YLuO3 in P63/mmc was studied in DFT (PBEsol), where its volume equals 14 Å³ per atom.
Within DFT (PBE), Mn2PCl in R-3m (remark: not the ground state) is found to have a net magnetic moment of 1.4 μB per atom.
Within DFT (PBE), Sr4PdPb in Pmn21 (ε_[010] = -2.4%, uniaxial) is found to have a lattice constant a of 5.388 Å, a lattice constant b of 8.124 Å, a lattice constant c of 10.12 Å, a density of 4.978 g/cm³, a mean distance to the nearest neighbour of 3.229 Å and a shortest distance from Pb to its first shell of neighbours of 3.391 Å.
Within DFT (PBE), GeSi5 in Pm (+1.2% shear, axes [010] and [001]) is found to have a computed smallest direct gap of 0.607 eV.
ordered Sn0.25Si0.75C in P3m1 (+2.25% isotropic strain within the (0001) plane) was studied in DFT (PBE), where its energy relative to the unstrained cell equals 16.51 meV/atom and its mean in-plane stress, positive in tension equals 9.535 GPa.
Li2AuP in P63/mmc (+2.4% isotropic strain within the (0001) plane) was studied in r2SCAN meta-GGA, where its lowest optical phonon at the zone centre (negative if imaginary) equals 36.41 cm⁻¹.
MnFeGa2F10 in C2/m was studied in DFT (PBE), where its shear modulus (Hill average) equals 33.29 GPa, its Young's modulus (Hill average) equals 88.67 GPa and its largest spin moment on one atom equals 4.066 μB.
ordered Sc0.5Ga0.5N in R3m (fixed InGaN2 cell) was studied in DFT (PBEsol), where its computed band gap equals 1.7 eV.
Within DFT (PBEsol), Ag2In2Si in Cm (at a pressure of 4 GPa) is found to have a density of states within about 0.2 eV of the Fermi level of 0.353 states/eV per atom.
In4Al2P5As in Pmm2 was studied in HSE06 hybrid DFT, where its computed smallest direct gap equals 1.964 eV.
Within DFT-LDA, ordered Sn0.3Si0.7 in R3m is found to have a volume of 23 Å³ per atom.
rubidium graphite in P6/mmm (+2% isotropic strain within the (0001) plane) was studied in PBE+D3, where its density of states within about 0.2 eV of the Fermi level equals 0.240 states/eV per atom and its mean in-plane stress, positive in tension equals 11.78 GPa.